According to r²SCAN, rhodium silicide (P213) (B20 structure, [100] uniaxial tensile loading, lateral stresses relaxed to zero) has a distance between the Rh-Si neighbours that the load stretches most (at 5.4% tensile strain) of 2.733 Å, a distance between the Rh-Si neighbours that the load stretches most (at 6.2% tensile strain) of 2.796 Å and a distance between the Rh-Si neighbours that the load stretches most (at 7.5% tensile strain) of 2.896 Å.